Simulation summary

ZnMoO4 (P2/c) / r²SCAN / theoretical Kane energy E<sub>P</sub> of the lowest direct interband transition 0.50 eV
CuSbTeSe (#156) / r²SCAN / theoretical Kane energy E<sub>P</sub> of the lowest direct interband transition 1.62 eV
Ca<sub>2</sub>Hf<sub>5</sub>O<sub>12</sub> (#5) / r²SCAN / theoretical Kane energy E<sub>P</sub> of the lowest direct interband transition 0.01 eV